Simulation summary

1. SrCuF4 in I4/mcm, neutral vacant Sr site, simulation box of 24 atoms: r2SCAN meta-GGA average outward relaxation of the first-neighbor shell around the defect 0.275 Å, maximum displacement of a host atom from its unrelaxed position 0.452 Å
2. La2AgSi, (010) film, approximately 9 Å thick, indexed in the ordered unit cell, with Cu on the outermost Ag sites: vdW-DF3-opt1 WF 3.06 eV
3. Fe2Co3Pd3 in P-4m2, neutral interstitial B, pure-element reservoirs, 32-atom supercell: r2SCAN meta-GGA E_form 0.35 eV
4. Sr2CuSi2O7 in P-42_1m: MS1 largest single-site spin moment (m_max) 0.737 Bohr magnetons
5. (110)-oriented Heusler TaNi2Al surface, film thickness 8.4 Å: HSEsol+SOC calculated energy gap 0.00 eV; vs experiment: bulk TaNi2Al (Heusler, Fm-3m): band gap = 0 eV (a metal, no gap)
6. TaWMo4Al2 in R-3m, (11-20) surface, 8.9 Å film: HSE06 hybrid DFT DOS near EF (about ±0.2 eV) 0.696 states/eV per atom
7. TaNb5As2P4 in Cm, neutral O interstitial, 36-atom cell, from the pure elements: r2SCAN meta-GGA E_form -1.68 eV
8. (11-20)-oriented Ac2S2Te surface in P-3m1, film thickness 7.3 Å: HISS EA 2.20 eV
9. Y4SnPTe2 in P2/m, neutral Y-on-Sn antisite, 32-atom cell, from the pure elements: r2SCAN+SOC (remark: doubtful: it includes the strain energy of another functional's geometry) E_form 4.70 eV
10. (100)-oriented In2GaAsSb2 surface in I-4m2, film thickness 4.4 Å: r2SCAN meta-GGA calculated min. direct gap 1.074 eV
11. (11-20)-oriented Cs2KI3 surface in P-3m1, film thickness 7.9 Å: DFT (PBEsol) EA 1.72 eV
12. Ag2AsS3 in Cm, Te at the S position (next to 2 Ag and 2 As), site fraction 1/15: r2SCAN meta-GGA a 7.022 Å, b lattice parameter 11.56 Å, c-axis lattice parameter 4.439 Å, volume change per atom 2.489 %
13. Gd2Ir2O7 in Fd-3m: DFT (PBEsol) a 10.19 Å
14. Zr6C2N in P-31m, Nb at the Zr position, site fraction 1/18: r2SCAN meta-GGA c-axis lattice parameter 5.356 Å, average distance from the impurity site to the 3 nearest atoms 2.204 Å, volume change per atom -1.214 %
15. MgCo2V2O8 in C2/m, Sn substituting for V, 1 in 4: PBEsol0 (remark: doubtful) calculated largest Eg near the Fermi energy 2.106 eV
16. TaRhCo4 in F-43m, Ni at the Co position, site fraction 1/16: rVV10 (remark: doubtful) net spin magnetization integrated over the cell 21.45 Bohr magnetons
17. Hf2TiWNi2Si6 in Cm: DFT (PBEsol) calculated energy gap 0.00 eV
18. (100)-oriented KNa2VO4 surface in I-42m, film thickness 11.5 Å: HSE03 EA 2.08 eV
19. B2NAs in C2: HSE06@PBE calculated min. direct gap 2.407 eV
20. GdSiO in C2/m, neutral Gd interstitial, 24-atom cell: DFT (PBEsol) (remark: doubtful) net spin magnetization integrated over the cell 7.438 Bohr magnetons, largest single-site spin moment (m_max) 6.851 Bohr magnetons
21. Fe2Co2Ge in R-3m: MACE-MPA-0 (machine-learned potential) (remark: without LO-TO splitting) top zone-centre optical mode 244 cm⁻¹
22. Nb2C in Pnma: vdW-DF3-opt1 DOS near EF (about ±0.4 eV) 0.489 states/eV per atom
23. La3NiIn5 in P31m, Sn at the In position (9-fold site), site fraction 1/15: r2SCAN meta-GGA substitution energy -0.39 eV
24. ZnIn2Se4 in P-42m: PET-OMat-S (machine-learned potential) compression modulus 34 GPa